Simulation summary

## Cl transfer from adsorbed SiH<sub>3</sub>Cl to the Si/Ti-terminated C54-TiSi<sub>2</sub>(131) surface (unit cell with a < b < c) to give SiH<sub>3</sub>* and Cl*
harmonic transition-state theory on r2SCAN+rVV10//rev-vdW-DF2 results
remark: the same calculation in rev-vdW-DF2 missed its lab check on barriers; it probably has a faster way to split
log10(k<sub>1</sub>/s⁻¹), forward step, T = 200 °C: 10.7
log10(k<sub>1</sub>/s⁻¹), forward step, T = 300 °C: 11.0
log10(k<sub>1</sub>/s⁻¹), forward step, T = 400 °C: 11.3
log₁₀(k_−1/s⁻¹), reverse step, per site with θ = 1 for each reacting adsorbate, T = 300 °C: -0.1
log10 of the reactive sticking coefficient at 300 °C: 0.0

## reaction Ru(chd)(CO)3* + O* → Ru(cyclo[CH2CHCHCHCHCH])(CO)3* + OH* on Ru(10-11), chd: 1,3-cyclohexadiene
harmonic transition-state theory on r2SCAN+rVV10//rev-vdW-DF2 results
remark: the same calculation in rev-vdW-DF2 missed its lab check on barriers; a lower path, on which other bonds change too, may exist
log10(k<sub>f</sub>/s⁻¹) at 200 °C, per site at unit coverages: -2.6
log10(k<sub>f</sub>/s⁻¹) at 300 °C, per site at unit coverages: 0.1
log10(k<sub>f</sub>/s⁻¹) at 400 °C, per site at unit coverages: 2.0
log₁₀(k_−1/s⁻¹), reverse step, per site with θ = 1 for each reacting adsorbate, T = 300 °C: 0.2

## the reaction cyclo[C(CHCH3)CHCHCHCHCH]* → cyclo[C(CHCH2)CHCHCHCHCH]* + H* on Mo(321)
harmonic transition-state theory on optB88-vdW//rev-vdW-DF2 results
remark: the same calculation in rev-vdW-DF2 missed its lab check on barriers
log10(k<sub>1</sub>/s⁻¹), forward step, T = 200 °C: 9.4
log10(k<sub>1</sub>/s⁻¹), forward step, T = 300 °C: 10.0
log10(k<sub>1</sub>/s⁻¹), forward step, T = 400 °C: 10.4
log₁₀(k_−1/s⁻¹), reverse step, per site with θ = 1 for each reacting adsorbate, T = 300 °C: 5.7

## surface step Ir(CH<sub>2</sub>CHCH<sub>2</sub>)(CO)<sub>3</sub>* + H* → Ir(CO)<sub>3</sub>* + CH<sub>3</sub>CHCH<sub>2</sub>* on the (111) face of iridium
harmonic transition-state theory on RPBE//rev-vdW-DF2 results
remark: a bond is so stretched that an adsorbate may be little more than its pieces; a ligand is bound by another atom than usual; the saddle is only one stage's, and another may be higher; a lower path, on which other bonds change too, may exist; the barrier may be far too high, as the path may not begin at the reactant's lowest pose; DFT didn't follow the whole path
log10(k<sub>f</sub>/s⁻¹) at 200 °C, per site at unit coverages: -2.9
log10(k<sub>f</sub>/s⁻¹) at 300 °C, per site at unit coverages: 0.3
log10(k<sub>f</sub>/s⁻¹) at 400 °C, per site at unit coverages: 2.5

## reaction cyclo[CCHCHCHCH]* → CHCHCHCHC* on Ru/Si-terminated CsCl-type RuSi(110)
harmonic transition-state theory on rev-vdW-DF2 results
remark: this method missed its lab check on barriers
log10(k<sub>1</sub>/s⁻¹), forward step, T = 200 °C: -0.3
log10(k<sub>1</sub>/s⁻¹), forward step, T = 300 °C: 2.0
log10(k<sub>1</sub>/s⁻¹), forward step, T = 400 °C: 3.7

## the reaction Al(CH3CH(CH2)CH3)* → Al* + CH3CH(CH2)CH3* on Al/Ni-terminated NiAl(110)
harmonic transition-state theory on RPBE//rev-vdW-DF2 results
remark: the saddle has no imaginary mode on a rigid slab
log10(k<sub>1</sub>/s⁻¹), forward step, T = 200 °C: -7.5
log10(k<sub>1</sub>/s⁻¹), forward step, T = 300 °C: -4.1
log10(k<sub>1</sub>/s⁻¹), forward step, T = 400 °C: -1.7
log₁₀(k_−1/s⁻¹), reverse step, per site with θ = 1 for each reacting adsorbate, T = 300 °C: 10.2

## surface decomposition of HCO* to CO* + H* on the Al termination of Al<sub>3</sub>Ti(110)
harmonic transition-state theory on optB88-vdW//rev-vdW-DF2 results
remark: the same calculation in rev-vdW-DF2 missed its lab check on barriers
log10(k<sub>1</sub>/s⁻¹), forward step, T = 200 °C: 8.3
log10(k<sub>1</sub>/s⁻¹), forward step, T = 300 °C: 9.3
log10(k<sub>1</sub>/s⁻¹), forward step, T = 400 °C: 10.1
log₁₀(k_−1/s⁻¹), reverse step, per site with θ = 1 for each reacting adsorbate, T = 300 °C: 8.0

## Ni(CH<sub>2</sub>CHCH<sub>2</sub>)_ad → Ni(CH<sub>2</sub>CCH<sub>2</sub>)_ad + H_ad on δ-Ni<sub>2</sub>Si (100) (Ni-terminated, axes b < a < c)
harmonic transition-state theory on RPBE//rev-vdW-DF2 results
remark: the barrier may be too low, as DFT didn't follow the whole path
log10(k<sub>1</sub>/s⁻¹), forward step, T = 200 °C: 3.2
log10(k<sub>1</sub>/s⁻¹), forward step, T = 300 °C: 5.0
log10(k<sub>1</sub>/s⁻¹), forward step, T = 400 °C: 6.3
log₁₀(k_−1/s⁻¹), reverse step, per site with θ = 1 for each reacting adsorbate, T = 300 °C: 9.8

## splitting of COOH* into CO* and OH* on the (010) face of NiSi terminated by nickel and silicon (b the shortest axis, c the longest)
harmonic transition-state theory on rev-vdW-DF2 results
remark: this method missed its lab check on barriers; the saddle is mainly another motion than the bond's breaking
log10(k<sub>1</sub>/s⁻¹), forward step, T = 200 °C: 7.0
log10(k<sub>1</sub>/s⁻¹), forward step, T = 300 °C: 8.2
log10(k<sub>1</sub>/s⁻¹), forward step, T = 400 °C: 9.0
log₁₀(k_−1/s⁻¹), reverse step, per site with θ = 1 for each reacting adsorbate, T = 300 °C: 0.1

## the reaction SiHCl2* → SiCl2* + H* on Si/Ti-terminated Ti5Si3(0001)
harmonic transition-state theory on optB88-vdW//rev-vdW-DF2 results
remark: the same calculation in rev-vdW-DF2 missed its lab check on barriers; the program warned about an electronic state
log10(k<sub>1</sub>/s⁻¹), forward step, T = 200 °C: 10.8
log10(k<sub>1</sub>/s⁻¹), forward step, T = 300 °C: 11.2
log10(k<sub>1</sub>/s⁻¹), forward step, T = 400 °C: 11.5
log₁₀(k_−1/s⁻¹), reverse step, per site with θ = 1 for each reacting adsorbate, T = 300 °C: 2.6

## surface decomposition of Al(C<sub>2</sub>H<sub>5</sub>)<sub>2</sub>Cl* to Al(C<sub>2</sub>H<sub>5</sub>)<sub>2</sub>* + Cl* on the Al termination of RuAl(100)
harmonic transition-state theory on optB88-vdW//rev-vdW-DF2 results
remark: the same calculation in rev-vdW-DF2 missed its lab check on barriers; the saddle has no imaginary mode on a rigid slab
log10(k<sub>1</sub>/s⁻¹), forward step, T = 200 °C: 7.9
log10(k<sub>1</sub>/s⁻¹), forward step, T = 300 °C: 8.8
log10(k<sub>1</sub>/s⁻¹), forward step, T = 400 °C: 9.5
log₁₀(k_−1/s⁻¹), reverse step, per site with θ = 1 for each reacting adsorbate, T = 300 °C: 12.3
log10 of the reactive sticking coefficient at 300 °C: 0.0

## reaction Si(CH3)2(N(C(CH3)(NCH(CH3)2))(CH(CH3)2))* → Si(CH3)(N(C(CH3)(NCH(CH3)2))(CH(CH3)2))* + CH3* on Cu(111)
harmonic transition-state theory on r2SCAN+rVV10//rev-vdW-DF2 results
remark: the same calculation in rev-vdW-DF2 missed its lab check on barriers; a lower path, on which other bonds change too, may exist; the barrier may be too low, as DFT didn't follow the whole path
log10(k<sub>1</sub>/s⁻¹), forward step, T = 200 °C: -1.7
log10(k<sub>1</sub>/s⁻¹), forward step, T = 300 °C: 0.9
log10(k<sub>1</sub>/s⁻¹), forward step, T = 400 °C: 2.7
log₁₀(k_−1/s⁻¹), reverse step, per site with θ = 1 for each reacting adsorbate, T = 300 °C: 5.0